Calculated properties

When the (21-31) surface of MgTi6Ru7 (space group R-3) is calculated with DFT (r2SCAN), the surface energy is 2.8 J/m2.

When the (1 0 -1) surface of Al4ZnNb10 (space group P2/m, monoclinic) is calculated with DFT (r2SCAN), the surface energy is 2.4 J/m2.